First-principles data

FeCrCaP2 [I-4m2] by r²SCAN -> net moment 0.00 μB per atom
PaAgNa2Se4 [P2/m] by r²SCAN+rVV10 -> energy above hull 37 meV/atom, cohesive energy 4.11 eV/atom, density 5.96 g/cm³, formation energy with spin-orbit coupling -1.233 eV/atom
NiHfGe [F-43m] by r²SCAN -> bulk over shear modulus 1.69, longitudinal sound speed 5.19 km/s, transverse sound speed 2.98 km/s, mean sound speed 3.31 km/s, Debye temperature 388 K, minimum lattice thermal conductivity 0.96 W/(m K)
ScCo3Ge2 [P6/mmm] by r²SCAN -> unscreened plasma energy of free electrons 3.10 eV, least unscreened plasma energy over polarisations 2.51 eV, lowest plasmon 18.16 eV, plasmonic quality −ε1/ε2 at 633 nm 0.15, sunlight absorbed by an opaque piece 44 %, daylight through a 10 nm film 26 %